Compound & Symmetry & System & Method & Remark & Result \\
\hline
A15 GaV$_{3}$ & - & mercury replacing gallium, doped with 25% mercury & GGA-PBE & doubtful & net magnetic moment of the simulation cell (spin only) 0.001 Bohr magnetons \\
AlInO$_{3}$ & Imma & nitrogen replacing oxygen (3-fold site), doped with 16.7% nitrogen & PBE+D4 & - & net magnetic moment of the simulation cell (spin only) 1 Bohr magnetons; max. atomic spin moment m$_{s}$ 0.541 Bohr magnetons \\
HInO2 & Pmn21 & P substituting for O (4-fold site), 1 in 16 & GGA-PBE & - & net magnetic moment of the simulation cell (spin only) 1 Bohr magnetons; max. atomic spin moment m$_{s}$ 0.231 Bohr magnetons \\
ZnSiO3 & Imm2 & N substituting for O (site 3 of 4), 1 in 30 & r2SCAN+D3(BJ) & - & net magnetic moment of the simulation cell (spin only) 1 Bohr magnetons; max. atomic spin moment m$_{s}$ 0.554 Bohr magnetons \\
AlGaN$_{2}$ & P3m1 & neutral nitrogen interstitial, calculated in a cell of 48 atoms & GGA-PBEsol & - & net magnetic moment of the simulation cell (spin only) 1 Bohr magnetons; max. atomic spin moment m$_{s}$ 0.259 Bohr magnetons \\
SrSe & Fm-3m & neutral Sr vacancy, 32-atom cell & GGA-PBEsol & doubtful: the moment doesn't fit the electron count, so bands are partly filled on this k-mesh & net magnetic moment of the simulation cell (spin only) 1.403 Bohr magnetons; max. atomic spin moment m$_{s}$ 0.072 Bohr magnetons \\
HfO$_{8}$Ti$_{2}$Zr & Pm & indium replacing titanium (site 2 of 2), site fraction 1/4 & PBE+U & - & net magnetic moment of the simulation cell (spin only) 1 Bohr magnetons; max. atomic spin moment m$_{s}$ 0.155 Bohr magnetons \\
9R-SZn & - & gallium replacing zinc (site 2 of 3), doped with 8.33% gallium & LDA & doubtful & net magnetic moment of the simulation cell (spin only) 0.001 Bohr magnetons; max. atomic spin moment m$_{s}$ 0.000 Bohr magnetons \\